DFT results

Calculations on GeAs2 [Pbam] with r2SCAN+D4 yield a net magnetization of 0.0 Bohr magnetons per atom.

Calculations on Cr₂Nb₂C₃ [Cmcm] with r2SCAN meta-GGA yield a net magnetization of 0.0 Bohr magnetons per atom.